Computed values

Within r²SCAN, YSc3O (P2_1/c, monoclinic) is found to have an elastic constant (C44) of 38.9 GPa, an elastic constant (C55) of 52.4 GPa, an elastic constant (C66) of 43.2 GPa, an elastic constant (C15) of -5.5 GPa, an elastic constant (C25) of -12.8 GPa and an elastic constant (C35) of 9.5 GPa.